First-principles data

PBEsol gives wurtzite-structure GaN containing 8.33 at.% zinc and 8.33 at.% silicon relative to total cations ((0001) film, +2% biaxial strain, one Ga40Zn4Si4N48 SQS) (remark: not checked against measurements) a longitudinal sound speed along c at open circuit of 7.74 km/s.
r2SCAN+rVV10 predicts that Pt adatom on a free-standing 1T-PtSe2 monolayer with a nearest-neighbour Se divacancy across the layer, one vacancy in the top and one in the bottom face (remark: not checked against measurements; leaving the opening costs more) has a barrier to pass through the sheet from where it lands of 1.86 eV.
r2SCAN+rVV10 predicts that an O atom (in O4Ru; bonded to Ru, and to 2 Si of the surface; O-Ru 2.26 Å, O-surface Si 1.65 to 1.72 Å; one of 2 alike) of reacted RuO4 (split into Ru (on Si) and 4 × O (on Si)) on Si(100)-(2×1), with one Cl on each dimer atom (coverage 0.85 per nm²) (remark: other products may be lower) has a height above the adsorbate-free surface's top heavy atom of -1.6 Å.
harmonic transition-state theory on RPBE//rev-vdW-DF2 predicts that *SiHCl → *SiCl + *H over Ru(0001) has a log10 of the backward rate constant in s⁻¹ (300 °C, per site at unit coverages) of 10.4.
optB88-vdW//r2SCAN+rVV10 predicts that the reaction [C4H9S]* + Hf(NMe2)4 → NMe2* + [C4H9S]Hf(NMe2)3 (Hf(NMe2)4 = tetrakis(dimethylamido)hafnium) at a full inhibitor layer of butanethiol (bound by BuSH → C4H9S* + H*; 5.1 per nm²) on clean C54-TiSi2(001) (1.57 nm² periodic slab model) (remark: not checked against measurements; from a constrained structure, not a true saddle; the slab has a lower form) has a transition-state energy (relative to the separated reactants) of 3.79 eV and an activation barrier (from the adsorbed state) of 4.57 eV.
HSE06 on r2SCAN+rVV10 geometries gives ZrO2 in the monoclinic P21/c phase with cation-site fractions of 3.12% La and 3.12% Y and a compensating O-site vacancy fraction of 1.56% (fully relaxed Zr30LaYO63 supercell, one special quasi-random structure) (remark: not checked against measurements) a calculated band gap (counting any defect levels) of 4.92 eV.
harmonic transition-state theory on rev-vdW-DF2 gives the reaction Mo(N(CH3)2)* → Mo(CH3NCH2)* + H* on Mo(321) (remark: this method missed its lab check on barriers) a log10 of the forward rate constant in s⁻¹ (200 °C) of 9.3, a log10 of the forward rate constant in s⁻¹ (300 °C) of 9.9, a log10 of the forward rate constant in s⁻¹ (400 °C) of 10.3 and a log10 of the backward rate constant in s⁻¹ (300 °C, per site at unit coverages) of 2.7.
r2SCAN-D4//ωB97X-D3(BJ) predicts that gaseous Si(nPr)(OMe)3 (name: trimethoxy(propyl)silane) (remark: not checked against measurements) has a vertical ionization energy of 9.07 eV and an adiabatic ionization energy of 8.56 eV.
r2SCAN on HSE06 geometries predicts that an oxygen self-interstitial paired with aluminum replacing gallium in monoclinic gallium oxide (charge +1, spin 1/2, on the Ga site with 6 O at a mean 2.00 Å, about C1 symmetry, nucleus: Al with 6 O at 1.84 to 1.98 Å, part of the defect, 1.91 Å from the atom with the most spin) (remark: the isotropic part lacks core polarization) has an isotropic ²⁷Al hyperfine coupling a of -6.51 MHz and an axial ²⁷Al hyperfine coupling b (A∥ = a + 2b) of 1.41 MHz.
DD-RSH-CAM predicts that an interstitial carbon atom in HZO (HfZrO4) in P21 (ordered alloy) (remark: a lower state may be missing; a charge may not be stable; this method missed its lab check) has a transition level above valence band (+2/+1) of 4.09 eV, a transition level below conduction band (+2/+1) of 2.65 eV, a transition level above valence band (+1/0) of 4.15 eV, a transition level below conduction band (+1/0) of 2.59 eV, a transition level above valence band (0/-1) of 4.24 eV and a transition level below conduction band (0/-1) of 2.50 eV.
PBE0-D3(BJ) on r2SCAN+rVV10 geometries predicts that the reaction Si-C + HF → Si-F + H-C of one molecule with one Si-C bond in CH2-bridged OSG (SiCOH) with CH2 at 25% of the bridging sites (modeled as Si32C16O48H32) (site selected as typical, Si–C distance 1.86 Å, first shell of 2 O and 2 C for the attacked Si, 2 H and 2 Si for the leaving C, Si–C–neighbor angles 108°, 110°, 118°) (remark: not checked against measurements; the glass is a bond-switching model) has an energy of the molecule beside the bond before it reacts (relative to the free gas and the empty glass) of -0.47 eV.
r2SCAN on HSE06 geometries predicts that N on O's site next to Sn on Ga's site in InGaZnO4 in P2/m (Ga and Zn ordered in rows, charge +1, spin 1/2, on the O site with 2 Ga and 2 Zn at a mean 2.03 Å, about C1 symmetry, nucleus: Zn with 4 O at 1.93 to 2.04 Å, 2.52 Å from the atom with the most spin) (remark: the sign means little, as η is near 1) has a quadrupole coupling eQVzz/h of ⁶⁷Zn of 9.69 MHz.
ωB97M-V/SMD//B3LYP-D4 predicts that the aqueous cleavage of the Ge-S bond of Ge(OH)3-SGeH3 (a cluster model of sulfur-passivated germanium) by HF2⁻ (3 further explicit waters, etchant at 1 mol/L, associative path) (remark: this method missed its lab check) has an electronic energy of the reactant complex relative to the separated reactants of -62.9 kJ/mol, an electronic energy of the first transition state relative to the separated reactants (Ge-F forms) of -26.4 kJ/mol, an electronic energy of the intermediate relative to the separated reactants (adduct) of -49.4 kJ/mol, an electronic energy of the second transition state relative to the separated reactants (Ge-S breaks) of -3.3 kJ/mol and an electronic energy of the product complex relative to the separated reactants of -62.5 kJ/mol.
r2SCAN+rVV10 predicts that the reaction Ge2H6(g) → GeH3* + GeH3* (dissociative adsorption) at the two atoms of one dimer (bare Si and bare Si) on otherwise H-covered Si(001)-2×1, with one As atom just under the site (2.36 nm² cell) (remark: not checked against measurements) has an adsorption energy before reaction (negative if bound) of -0.42 eV and a reaction energy (from the separated reactants to the product) of -1.76 eV.
HSE06+D3(BJ)//r2SCAN+rVV10 gives a single W atom adsorbed on monolayer 1T-HfS2 (not reacted with the substrate) (remark: the same calculation in r2SCAN+rVV10 missed its lab check) a binding energy against the free atom (positive if bound) of 4.48 eV.
r2SCAN predicts that an O atom (bonded to 3 In and 1 Ga; 2.51 Å from the defect) at an O vacancy (charge 0; the missing O was bonded to 3 In; nearest metals In at 1.7 Å, In at 1.9 Å, In at 2.6 Å, Ga at 3.4 Å and Ga at 3.5 Å) in amorphous indium-gallium oxide (1:1 In:Ga) (remark: such values missed their lab check; a learned potential made the glass) has a quadrupole coupling C_Q of ¹⁷O of -2.24 MHz and a field-gradient asymmetry η of 0.69.